formula & symmetry & case & functional & DOS within ~0.4 eV of E_F [states/eV per atom] \\
\hline
NaBaNb₂O₆ & Cmmm, orthorhombic & neutral Nbᵢ defect, supercell size: 30 atoms & DFT (PBEsol) & 0.257 \\
Ba9In4N & P-1 & neutral Ba-on-In antisite, 28-atom cell & hybrid DFT (HSE06) & 0.787 \\